Calculated properties

Calculations on the (1-10) surface of Rb2UO2Cl4·2H2O (P-1) (ending in O over H) with r²SCAN yield an outer atoms move out from slab middle (O) of -0.17 Å.

With HSE, we obtain for CaLa2Se4 (100) (I-42d) (terminated by half a plane of Ca over 2 Se, from the bulk band edges) an electron affinity of 2.37 eV.

With r2SCAN+rVV10, we obtain for Bi4As2S3 (0001) (P-3m1) (terminated by S over Bi) a surface energy of 0.15 J/m2.

With r2SCAN+rVV10 with HSE06 band edges, we obtain for the point defect V_Bi in La4Bi2S9 (Pnma) (4c position, (x, y, z) = (0.43, 0.25, 0.44), growth chemical potentials minimizing the defect's E_form) (remark: further charges may be stable) a formation energy with Fermi level in mid gap of 1.94 eV.

With r²SCAN, we obtain for Si in dilute solid solution in Ru7IrO16 (Immm) (remark: it replaces Ru) a heat of solution at saturation of 1.28 eV and a change of volume of -7.9 Å³ per solute atom.

With r2SCAN+rVV10, we obtain for the (100) surface of Pb9O4Br10 (P4/n) (ending in Pb over Br) an outer atoms move out from slab middle (Pb) of -0.33 Å.

Calculations on Rh2CrSn (112) (I4/mmm) (terminated by Rh2CrSn over Rh2CrSn) with r²SCAN yield a moment within spheres of topmost atoms (Cr) of 3.39 μB.

Calculations on SrHgGeSe4 (100) (Ama2) (terminated by half a plane of Sr over Se, from the bulk band edges) with r2SCAN+rVV10 yield an ionization potential of 4.62 eV.

With r²SCAN, we obtain for zircon-type tantalum borate (101) (terminated by BO over O) an outer atoms move out from slab middle (O) of -0.01 Å and an outer atoms move out from slab middle (B) of -0.36 Å.

Calculations on samarium ditelluride (111) (P4/nmm) (terminated by Sm over Te) with r2SCAN+rVV10 yield a surface energy of 0.50 J/m2.

Calculations on SrNi2Sb2 (001) (I4/mmm) (terminated by half a plane of Sr over Sb) with r²SCAN yield an outer atoms move out from slab middle (Sr) of -0.39 Å.

Calculations on a chemically disordered alloy of ZnxMg1−xGeO3 (x = 0.625) (R-3) with r²SCAN yield a formation energy of -1.98 eV/atom.